Simulation summary

## diamond cubic Si in Fd-3m, B on Si's site next to interstitial C, charge +1, C3v symmetry, local vibrational mode: the 2nd highest of 2
r2SCAN meta-GGA results
remark: the structure may be metastable in r2SCAN
harmonic isotope shift ν(¹³C) − ν(¹²C) for substitution of the defect C atom: -10.2 1/cm
isotopic shift Δν in the harmonic approximation (¹⁰B relative to ¹¹B at the B atom of the defect): 5.3 1/cm
Δω_harm (²⁸Si→³⁰Si, one Si at 1.91 Å from defect B): -7.6 1/cm

## 4H-SiC in P63mc, C on Si's site next to Ge on Si's site, 4H polytype, charge 0, Cs symmetry, local vibrational mode: the 3rd highest of 4, in a phonon gap
r2SCAN meta-GGA results
remark: its lab check passed, but had no case like this
harmonic isotope shift ν(¹³C) − ν(¹²C) for substitution of the defect C atom: -3.1 1/cm

## monoclinic HfO2, B interstitial defect, charge +3, C1 symmetry, local vibrational mode: the 2nd highest of 3
r2SCAN meta-GGA results
remark: its lab check passed, but had no case like this; the structure may be metastable in r2SCAN
isotopic shift Δν in the harmonic approximation (¹⁰B relative to ¹¹B at the B atom of the defect): 38.9 1/cm

## quartz (SiO2) in P3221, No. 154, O interstitial complexed with an As atom occupying a Si lattice site, charge +1, C1 symmetry, local vibrational mode: the only one, in a phonon gap
r2SCAN meta-GGA results
remark: its lab check passed, but had no case like this
ν_harm(¹⁸O) − ν_harm(¹⁶O) for isotopic substitution of the defect O: -16.2 1/cm
isotopic shift in harmonic frequency on substituting ¹⁸O for ¹⁶O at a site 1.47 Å from the defect's O: -28.8 1/cm